Calculated properties

1. tetragonal V5ReFe4 (space group P4/mmm, no. 123): SevenNet-l3i5 (machine-learned potential) bulk modulus 200 GPa